DFT results

At the LAK on r²SCAN geometries level, an O atom (bonded to 2 Ga and 1 Zn; 3.45 Å from the defect) at an O vacancy (charge +2; the missing O was bonded to 2 In and 1 Ga; nearest metals In at 2.4 Å, In at 2.5 Å, Ga at 2.9 Å, Ga at 3.0 Å and Zn at 3.1 Å) in amorphous InGaZnO4 of low density (5.53 g/cm³) (remark: such values missed their lab check; a learned potential made the glass) shows a ¹⁷O quadrupole coupling C_Q (eQV_zz/h) of -4.71 MHz.